- yttrium palladium selenide (Y₇Pd₂Se₂) in No. 44: PBEsol formation energy -1.00 eV/atom
- Br1 Cl5 Cs2 Ge1 in No. 107: HSE06 calculated E_gap (HOMO-LUMO) 3.082 eV